First-principles data

crystal & space group & method & remark & energy of mixing ΔE$_{mix}$ (reference states: NiAg$_2$Cu$_4$ and NiAg$_2$Ir$_4$, both in space group Cm) [meV/atom] \\
\hline
NiAg2Cu2Ir2 & Cm & BLYP & doubtful: it includes the strain energy of another functional's geometry & 64.02 \\